{"formula": "CsBr2F", "sg": "P4/mmm", "xc": "r²SCAN+rVV10 with independent particles and HSE06's gap", "electronic permittivity by independent particles": 3.44, "spread of the onset of absorption between polarisations [eV]": 1.07, "limiting solar efficiency of a film 500 nm thick [%]": 0.2}
{"formula": "MgAs2O6", "sg": "P-31m, no. 162", "xc": "the Bethe-Salpeter equation (on r²SCAN's bands)", "binding energy of the lowest singlet exciton by the Bethe-Salpeter equation [eV]": 0.478, "height of the first bright exciton above the lowest singlet [meV]": 0.000, "total oscillator strength of the first bright exciton [per nm³]": 0.48, "best-polarised oscillator strength of the first bright exciton [per nm³]": 1.4, "height of the lowest singlet exciton above the lowest triplet [meV]": 283.2}
{"formula": "NO3Cl", "sg": "P21, no. 4", "xc": "vdW-DF3-opt2", "energy of formation [eV/atom]": -0.23}
{"formula": "MoFeP2", "sg": "P63/mmc, no. 194", "xc": "r2SCAN", "calculated band gap [eV]": 0.00}
{"formula": "Na3AuHg2Pb2", "sg": "C2/m", "xc": "r2SCAN", "volume [Å³/atom]": 26.6}
{"formula": "MoReO6", "sg": "P4/mmm, no. 123", "xc": "r2SCAN", "volume [Å³/atom]": 13.4}
{"formula": "Li4MoO5", "sg": "P-1, no. 2", "case": "compare: structure", "xc": "PBEsol against the same structure", "energy in PBEsol above the lower structure in its try's report [meV per atom]": 4}
{"formula": "SrAg2I4", "sg": "I422, no. 97", "xc": "HSE06", "calculated band gap [eV]": 3.46}
{"formula": "Ti3O3N2", "sg": "Cmcm, no. 63", "xc": "r2SCAN", "net moment [μB/atom]": 0.00}
{"formula": "Rh2In9", "sg": "P21/c, no. 14", "xc": "r2SCAN", "net moment [μB/atom]": 0.00}
{"formula": "LuOI", "sg": "Pmmn, no. 59", "xc": "derived from perturbation theory for the dielectric response (r²SCAN)", "birefringence within the layers": 0.236}
{"formula": "LuFe2B6", "sg": "Immm, no. 71", "xc": "r2SCAN", "volume [Å³/atom]": 8.7}